Computed values

Calculations on a Ga atom (bonded to 5 O; 3.64 Å from the defect) at interstitial H (charge +1; as a hydroxyl; nearest metals Ga at 2.3 Å, Ga at 2.5 Å, In at 3.2 Å, Ga at 3.4 Å and In at 3.5 Å) in amorphous InGaZnO4 (cooled at 270 K/ps) with r2SCAN (remark: not checked against measurements; a learned potential made the glass; includes a lasting rearrangement of the glass; without the cell's charged background, about 0.2 eV higher per unit of positive charge; with the core hole its sign may differ) yield a Ga 1s binding energy shift without final-state effects, relative to the Ga average in the defect-free film of 0.48 eV and an initial-state contribution to the Ga 1s binding energy shift, referenced to the same atom with no defect present of -0.10 eV. With r2SCAN, we obtain for a Ga atom (bonded to 4 O; 2.44 Å from the defect) at interstitial H (charge +1; as a hydroxyl; nearest metals Ga at 2.4 Å, Ga at 2.4 Å, Ga at 2.7 Å, Ga at 2.7 Å and Ga at 2.7 Å) in amorphous Ga2O3 (remark: not checked against measurements; a learned potential made the glass; without the cell's charged background, about 0.2 eV higher per unit of positive charge; with the core hole its sign may differ) a Ga 1s binding energy shift without final-state effects, relative to the Ga average in the defect-free film of 0.09 eV and an initial-state contribution to the Ga 1s binding energy shift, referenced to the same atom with no defect present of 0.19 eV. With r2SCAN, we obtain for a Ga atom (bonded to 3 O and 1 H; to 4 O without the defect; 1.73 Å from the defect) at an O vacancy holding one H (charge +1; as H on metal; the missing O was bonded to 3 Ga; nearest metals Ga at 1.7 Å, Ga at 2.0 Å, Ga at 2.2 Å, Ga at 3.5 Å and Ga at 3.5 Å) in non-crystalline In–Ga–Zn oxide with [In]:[Ga]:[Zn] = 1:3:2 (remark: not checked against measurements; a learned potential made the glass; without the cell's charged background, about 0.2 eV higher per unit of positive charge; with the core hole its sign may differ) a Ga 1s binding energy shift without final-state effects, relative to the Ga average in the defect-free film of 0.58 eV and an initial-state contribution to the Ga 1s binding energy shift, referenced to the same atom with no defect present of 0.97 eV. With r2SCAN, we obtain for a Ga atom (bonded to 4 O; 1.91 Å from the defect) at an O vacancy holding one H (charge +1; as H on metal; the missing O was bonded to 2 In and 1 Ga; nearest metals Ga at 1.9 Å, In at 2.0 Å, In at 2.1 Å, Ga at 3.4 Å and In at 3.6 Å) in indium gallium oxide (amorphous, 2 In per 1 Ga) (remark: not checked against measurements; a learned potential made the glass; without the cell's charged background, about 0.2 eV higher per unit of positive charge; with the core hole its sign may differ) a Ga 1s binding energy shift without final-state effects, relative to the Ga average in the defect-free film of 0.07 eV and an initial-state contribution to the Ga 1s binding energy shift, referenced to the same atom with no defect present of 0.41 eV. With r2SCAN, we obtain for a Ga atom (bonded to 4 O; to 5 O without the defect; 2.40 Å from the defect) at an O vacancy (charge +2; the missing O was bonded to 1 In, 2 Ga and 1 Zn; nearest metals In at 2.2 Å, Ga at 2.2 Å, Ga at 2.4 Å, Zn at 3.1 Å and Ga at 3.2 Å) in non-crystalline In–Ga–Zn oxide with [In]:[Ga]:[Zn] = 4:2:3 (remark: not checked against measurements; a learned potential made the glass; the structure isn't a minimum in HSE06; without the cell's charged background, about 0.2 eV higher per unit of positive charge; with the core hole its sign may differ) a Ga 1s binding energy shift without final-state effects, relative to the Ga average in the defect-free film of 0.38 eV and an initial-state contribution to the Ga 1s binding energy shift, referenced to the same atom with no defect present of 0.18 eV. Calculations on a Ga atom (bonded to 4 O; 3.97 Å from the defect) at an O vacancy holding two H (charge +2; as one H on metal and a hydroxyl; the missing O was bonded to 2 Ga and 1 Zn; nearest metals Ga at 1.7 Å, Ga at 2.1 Å, Zn at 2.2 Å, Zn at 3.3 Å and Zn at 3.5 Å) in gallium zinc oxide (amorphous, 1 Ga per 1 Zn) with r2SCAN (remark: not checked against measurements; a learned potential made the glass; without the cell's charged background, about 0.2 eV higher per unit of positive charge; with the core hole its sign may differ) yield a Ga 1s binding energy shift without final-state effects, relative to the Ga average in the defect-free film of 0.05 eV and an initial-state contribution to the Ga 1s binding energy shift, referenced to the same atom with no defect present of -0.04 eV. With r2SCAN, we obtain for a Ga atom (bonded to 4 O; 3.68 Å from the defect) at an O vacancy (charge 0; the missing O was bonded to 1 In, 1 Ga and 1 Zn; nearest metals Ga at 1.5 Å, In at 1.7 Å, Zn at 2.0 Å, Ga at 3.1 Å and Zn at 3.5 Å) in non-crystalline In–Ga–Zn oxide with [In]:[Ga]:[Zn] = 2:1:1 (remark: not checked against measurements; a learned potential made the glass; with the core hole its sign may differ) a Ga 1s binding energy shift without final-state effects, relative to the Ga average in the defect-free film of 0.31 eV and an initial-state contribution to the Ga 1s binding energy shift, referenced to the same atom with no defect present of 0.06 eV. With r2SCAN, we obtain for a Ga atom (bonded to 4 O; 2.72 Å from the defect) at interstitial H (charge +1; as a hydroxyl; nearest metals Zn at 2.5 Å, Zn at 2.6 Å, Ga at 2.7 Å, In at 2.7 Å and In at 2.9 Å) in non-crystalline In–Ga–Zn oxide with [In]:[Ga]:[Zn] = 2:2:1 (remark: not checked against measurements; a learned potential made the glass; without the cell's charged background, about 0.2 eV higher per unit of positive charge; with the core hole its sign may differ) a Ga 1s binding energy shift without final-state effects, relative to the Ga average in the defect-free film of 0.02 eV and an initial-state contribution to the Ga 1s binding energy shift, referenced to the same atom with no defect present of 0.13 eV. With r2SCAN, we obtain for a Ga atom (bonded to 5 O; 2.49 Å from the defect) at interstitial H (charge -1; as H on metal; nearest metals Ga at 1.7 Å, Zn at 1.7 Å, Ga at 2.5 Å, Zn at 2.7 Å and Ga at 3.0 Å) in non-crystalline In–Ga–Zn oxide with [In]:[Ga]:[Zn] = 1:2:1 (remark: not checked against measurements; a learned potential made the glass; usually not the lowest form at this charge; includes a lasting rearrangement of the glass; without the cell's charged background, about 0.2 eV higher per unit of positive charge; with the core hole its sign may differ) a Ga 1s binding energy shift without final-state effects, relative to the Ga average in the defect-free film of 0.04 eV and an initial-state contribution to the Ga 1s binding energy shift, referenced to the same atom with no defect present of 0.25 eV. Calculations on a Ga atom (bonded to 4 O; 3.86 Å from the defect) at an O vacancy (charge +2; the missing O was bonded to 2 In and 1 Ga; nearest metals Ga at 1.9 Å, In at 2.2 Å, In at 2.2 Å, In at 3.4 Å and In at 3.8 Å) in non-crystalline In–Ga–Zn oxide with [In]:[Ga]:[Zn] = 3:1:1 with r2SCAN (remark: not checked against measurements; a learned potential made the glass; includes a lasting rearrangement of the glass; without the cell's charged background, about 0.2 eV higher per unit of positive charge; with the core hole its sign may differ) yield a Ga 1s binding energy shift without final-state effects, relative to the Ga average in the defect-free film of 0.09 eV and an initial-state contribution to the Ga 1s binding energy shift, referenced to the same atom with no defect present of 0.18 eV. Calculations on a Ga atom (bonded to 5 O; 3.78 Å from the defect) at an O vacancy (charge 0; the missing O was bonded to 3 In and 1 Zn; nearest metals In at 1.5 Å, Zn at 1.8 Å, In at 2.3 Å, In at 2.9 Å and Zn at 3.3 Å) in non-crystalline In–Ga–Zn oxide with [In]:[Ga]:[Zn] = 5:1:6 with r2SCAN (remark: not checked against measurements; a learned potential made the glass; with the core hole its sign may differ) yield a Ga 1s binding energy shift without final-state effects, relative to the Ga average in the defect-free film of 0.19 eV and an initial-state contribution to the Ga 1s binding energy shift, referenced to the same atom with no defect present of 0.14 eV.